Simulation summary

According to DFT-r2SCAN, a fluorine-for-oxygen substitution in theta-aluminum(III) oxide has an ε(+/−) − Ev of 5.29 eV.